| formula | symmetry | theory | computed band gap E_g [eV] |
|---|---|---|---|
| Sr2Mn2AgAs3 | P3m1 | r2SCAN | 0.00 |
| Li5Co3H12 | Im-3m | PBE | 0.00 |
| ZnTiS2Cl2 | P-3m1 | HSEsol | 0.90 |
| CuBe2AlSe4 | I-42m | HSE06 | 3.05 |